First-principles data

r²SCAN predicts that Ti2Co3NiAl6 (I4mm) (remark: without LO-TO splitting) has a highest-frequency Γ mode without LO–TO splitting of 390 cm⁻¹.
HSE gives tetragonal ordered MgS<sub>0.8</sub>Te<sub>0.2</sub> (I-4m2) a theoretical lowest direct bandgap of 2.859 eV.
SevenNet-l3i5 (machine-learned potential) gives K2RbErI6 (R3) an enthalpy of formation of -1.58 eV atom⁻¹.
HSE gives cubic HfPtSi (F-43m) (+1% axial strain in the [001] direction) a theoretical lowest direct bandgap of 2.717 eV.
HSE predicts that orthorhombic V<sub>2</sub>Rh<sub>3</sub> (Immm) (pressurized to 12 GPa) has a volume per atom of 12.8 Å³ per atom.
SevenNet-0 (machine-learned potential) predicts that tetragonal Hf<sub>3</sub>FeRh<sub>2</sub> (P4/mmm) (remark: doubtful: it relaxed to a cell whose proportions differ from the given one's by over 8%) has a G<sub>VRH</sub> of 22.82 GPa, a VRH-averaged elastic modulus E of 65.36 GPa, an elastic constant C<sub>11</sub> of 174.9 GPa, an elastic constant C<sub>12</sub> of 148.9 GPa, an elastic constant C<sub>13</sub> of 149.8 GPa and an elastic constant C<sub>33</sub> of 205.7 GPa.
r²SCAN-L gives cubic ScNi (Pm-3m) a DOS near E<sub>F</sub> (about ±0.2 eV) of 0.689 states/eV per atom and an average Fermi velocity of 5.751 10⁵ m/s.
HSE predicts that CaF2-type PtAl<sub>2</sub> (remark: doubtful) has a DOS near E<sub>F</sub> (about ±0.4 eV) of 0.336 states/eV per atom.